DFT results

With LAK on r²SCAN geometries, we obtain for a hydroxyl's H at an O vacancy holding two H (charge +2) in In2O3 (amorphous) (remark: such values missed their lab check, which had only other elements; a learned potential made the glass) a ²H C_Q magnitude (mean of 4 sites) of 0.273 MHz, a magnitude of the ²H NQCC C_Q, lowest of 4 sites of 0.257 MHz, a magnitude of the ²H NQCC C_Q, highest of 4 sites of 0.289 MHz and a 1σ spread in the magnitude of C_Q(²H) across 4 sites of 0.015 MHz.